Computed values

Task: estimate the r2SCAN+rVV10 result for a Cl atom (in C3H7Cl2Si; bonded to Si; one of 2 alike) of reacted Si(nPr)Cl3 (split into C3H7Cl2Si (on O) and Cl (on Mo)) on Mo(110) surface with a 1/2 ML (2×1) oxygen overlayer in threefold sites (surface coverage 0.89 nm⁻²) (remark: other products may be lower).
Answer: bond length Cl-Si 2.04 Å and height above the adsorbate-free surface's top heavy atom 2.7 Å

Task: estimate the r2SCAN result for S on Ge's site in diamond-cubic Ge in Fd-3m (net spin 1 μB at charge +1 and 0 μB at charge 0) (remark: it has rearranged away from the named sites).
Answer: mass-weighted displacement ΔQ between the charge states (+1/0) 7.82 amu^½ Å and largest displacement of an atom between the charge states (+1/0) 1.04 Å

Task: estimate the PBE0-D3(BJ)//ωB97X-D3(BJ) result for gaseous OsF2⁺ (sextet, cation of: osmium difluoride) (remark: the doublet is spin-contaminated, so the true gap may differ much).
Answer: electronic energy of the doublet relative to the sextet 0.73 eV

Task: estimate the r2SCAN-D4//ωB97X-D3(BJ) result for gaseous CHF2CN (name: difluoroacetonitrile) (remark: this method's mean absolute error is over its lab check's limit).
Answer: vertical ionization energy 13.03 eV

Q: What does optB88-vdW//rev-vdW-DF2 give for the SiI3 adsorbate on the CoSi(100) slab with mixed Co–Si termination and a pre-existing O adlayer of 7.7 atoms/nm² (slab area 1.17 × 10⁻¹⁴ cm² per cell) (remark: the same calculation in rev-vdW-DF2 missed its lab check on clean surfaces; the surface itself rearranges; the layer rearranges into a lower form than its reference; an adsorbed state may be short-lived; the layer has a lower arrangement that the search missed)?
A: The change in adsorption energy from the clean surface (positive if weaker) is 0.60 eV.

Task: estimate the r2SCAN ΔSCF result for a Zn atom (neighbours O at 1.93, 1.94, 1.96 and 2.33 Å; nearest metal Zn at 2.89 Å; 2.58 Å from the defect) at interstitial H (charge +1; as a hydroxyl; nearest metals Ga at 2.4 Å, Ga at 2.6 Å, Zn at 2.6 Å, Zn at 2.6 Å and Zn at 2.6 Å) in amorphous Ga-Zn-O with Ga:Zn = 1:1 (remark: not checked against measurements; a learned potential made the glass; includes a lasting rearrangement of the glass; without the cell's charged background, about 0.2 eV higher per unit of positive charge).
Answer: core-level Zn 2p binding-energy shift (relative to its element's mean in the defect-free film) 0.76 eV

Task: estimate the transition-state theory on rev-vdW-DF2//r2SCAN+rVV10 result for the reaction [C2H3O2]* + HfCl4 → Cl* + [C2H3O2]HfCl3* at a full inhibitor layer of acetic acid (bound by AcOH + OH* → C2H3O2* + H2O; 5.7 per nm²) on wurtzite CoO(0001) with 5.7 bridging OH per nm² (a model of native cobalt oxide) (1.40 nm² supercell, gas pressure 10 Pa) (remark: not checked against measurements; a higher saddle may lie on the way; an unconfirmed saddle; this method nearly closes the oxide's gap; with estimated vibrations).
Answer: Arrhenius activation energy of the reaction from the adsorbed state (250 °C) 0.40 eV, log10 of the rate constant of the reaction from the adsorbed state in s⁻¹ (250 °C) 9.3 and log10 of the forward rate per site in s⁻¹, ignoring the reverse reaction (250 °C) -2.4

Task: estimate the PBE0-D3(BJ)//ωB97X-D3(BJ) result for the gas-phase dissociation ZnMe(OtBu) → Zn(OtBu) + CH3 (remark: not checked against measurements).
Answer: bond dissociation energy at 0 K 3.12 eV

Q: What does HSE06 give for N_O in a-InGaZnO4 (cooling rate 3 K/ps) (relative to half a molecule each of N2 and O2, electron chemical potential at the CBM, O site with original nearest neighbours Ga at 1.84, 1.86 Å and In at 2.20 Å) (remark: a learned potential made the glass; not checked against measurements, and a related check on crystals missed; a single hole may be bound too weakly; one site in one model)?
A: The formation energy (charge 0) is 4.66 eV.

Task: estimate the ωB97X-D3(BJ) result for gaseous AlH(iPr) (name: hydrido(isopropyl)aluminium).
Answer: Hirshfeld charge on the Al atom 0.33 e, Hirshfeld charge on the lone H on the central Al -0.17 e, Hirshfeld charge on the isopropyl ligand -0.17 e, Hirshfeld spin population on the Al atom 0.78, Hirshfeld spin population on the lone H on the central Al 0.08 and Hirshfeld spin population on the isopropyl ligand 0.14

Task: estimate the optB88-vdW//r2SCAN+rVV10 result for the reaction O-H* + PH3 → O-PH2* + H2 on dried non-crystalline SiO2 featuring exposed, strained Si sites and free OH groups at an areal density of 1.4 nm⁻² (1.45 nm² of surface per supercell) (remark: not checked against measurements; one patch of a glass that a learned potential made; other bonds change too; the slab has a lower form).
Answer: reaction energy (from the separated reactants to the adsorbed products) -0.02 eV, reaction energy (from the separated reactants to the separated products) 0.02 eV and desorption energy of the gaseous product 0.04 eV

Q: What does ωB97M-V//ωB97X-D3(BJ) give for the gas-phase reaction ZrI4⁻ → ZrI3 + I⁻ (remark: not checked against measurements)?
A: The dissociation energy at 0 K is 2.59 eV.

Q: What does RPA@PBEsol//r2SCAN+rVV10 give for the reaction HCl(g) → HCl(surface, split or whole) on HCl-modified wurtzite ZnO(10-10) (3.0 molecules/nm² adsorbed on the clean surface) (periodic surface cell, 1.34 nm² in area) (remark: not checked against measurements)?
A: The mean reaction energy (from zero up to this coverage) is -2.13 eV.

Q: What does PBEsol on r2SCAN geometries give for an added Li atom in a-Si4O5N2 (charge state q = 0, lowest-energy site per supercell, averaged over supercells) (remark: not checked against measurements; a learned potential made the glass; charge or spin leaves the guest in some cells)?
A: The solution energy (against bulk Li) is -0.75 eV and the solution energy (against a free Li atom) is -2.43 eV.

Q: What does r2SCAN-D4//ωB97X-D3(BJ) give for the gas-phase dissociation AgCl(PMe3) → AgCl + PMe3 (remark: not checked against measurements)?
A: The bond dissociation energy at 0 K is 2.06 eV.

Task: estimate the r2SCAN result for the point defect S_Si in 4H-SiC (at a cubic (k) Si lattice site, total spin moment 0 μB in the +2 charge state and 1 μB in the +1 charge state) (remark: the same atoms are lower as another defect; the carrier changes its orbital on the way; from an extrapolated curve; such barriers missed their lab check, and real ones can be far lower).
Answer: classical capture barrier from the configuration-coordinate curves (electron capture at charge +2) 0.00 eV, Marcus capture barrier (electron capture at charge +2) 0.00 eV and Marcus capture barrier (hole capture at charge +1) 0.06 eV

Task: estimate the r2SCAN+rVV10 result for wurtzite-type AlN with dysprosium substituted on 33.3% of the cation sites (zero pressure, one Al32Dy16N48 SQS).
Answer: density 5.702 g/cm³, effective polar phonon frequency (perpendicular to c) 543 cm-1 and effective polar phonon frequency (along c) 452 cm-1

Task: estimate the transition-state theory on rev-vdW-DF2//r2SCAN+rVV10 (no better than guessing on published processes) result for the initial uptake of bis(cyclopentadienyl)cobalt after the inhibitor acetylacetone (enol) (100 Pa; a layer with a one-molecule gap in each cell wherever it stays) on adsorbate-free Cu(111) against model SiOCH (methylated a-SiO2, 2.8 Si-bound CH3 and 1.4 OH per square nanometre) (gas-phase precursor at a pressure of 10 Pa) (remark: this method missed its lab check on sticking probabilities; first steps on ideal surfaces, not a film's selectivity; one patch of a glass that a learned potential made; the slab may have a lower form; this approach missed its lab check on selectivity; uptake on Cu(111) is rough).
Answer: log10 of the uptake rate on Cu(111) over that on SiOCH (150 °C) 10.5, log10 of the uptake rate on Cu(111) over that on SiOCH (250 °C) 7.4 and log10 of the uptake rate on Cu(111) over that on SiOCH (350 °C) 5.4

Q: What does PBE0-D3(BJ)//ωB97X-D3(BJ) give for the gas-phase dissociative electron attachment e⁻ + ZrH4 → ZrH3⁻ + H (remark: not checked against measurements; a ground state's spin is unsure)?
A: The thermochemical threshold energy at 0 K is 2.16 eV.

Q: What does PBEsol give for Si substituting for Mo at the (114)[1-10] symmetric tilt grain boundary in C11b MoSi2 (one antisite atom per 0.81 nm²) (remark: not checked against measurements; the fracture surfaces are metastable)?
A: The Rice-Wang change in the work of separation per antisite atom (negative if embrittling) (antisite atom at its most stable site on either fracture surface) is -3.49 eV.

Q: What does HSE06-D3(BJ)//r2SCAN+rVV10 give for the reaction Hf(NMe2)4 → Hf(NMe2)3* + NMe2* (Hf(NMe2)4 = tetrakis(dimethylamido)hafnium) on hydroxylated monoclinic ZrO2(-111), with 4.5 bridging OH per nm² (1.33 nm² cell) (remark: r2SCAN+rVV10 missed its lab check on barriers; includes a rearrangement of the surface)?
A: The activation barrier (from the adsorbed state) is 1.32 eV.

Q: What does PBEsol ΔSCF on r2SCAN geometries give for a vacancy of Hf next to a vacancy of O in HfZrO4 in Pc (polar orthorhombic phase, Hf and Zr in alternate (001) planes, charge -2, on the O site with 2 Hf at 2.04 to 2.13 Å and 1 Zr at 2.17 Å, atom: Zr with 6 O at 2.00 to 2.19 Å, 2.3 Å from the defect) (remark: such values missed their lab check, which had only other elements)?
A: The core-level Zr 3d binding-energy shift (relative to the perfect crystal) is -0.14 eV.

Task: estimate the r2SCAN result for the 42 Zn atoms in amorphous In-Ga-Zn oxide (In:Ga:Zn = 1:3:6) (defect-free, quenched sample 4) (remark: such values missed their lab check; a learned potential made the glass).
Answer: mean size of the quadrupole coupling C_Q of ⁶⁷Zn (over all) 22.8 MHz, mean size of the quadrupole coupling C_Q of ⁶⁷Zn (over the 33 bonded to 4 O) 22.8 MHz and mean size of the quadrupole coupling C_Q of ⁶⁷Zn (over the 7 bonded to 5 O) 18.9 MHz

Q: What does ωB97X-D3(BJ) give for gaseous Zn(allyl)Cl⁺ (doublet, cation of: (allyl)chlorozinc)?
A: The shortest Zn-C distance (center to ligand) is 2.077 Å, the longest Zn-C distance (center to ligand) is 3.264 Å, the Zn-Cl distance is 2.057 Å and the Cl-Zn-allyl angle is 150 degrees.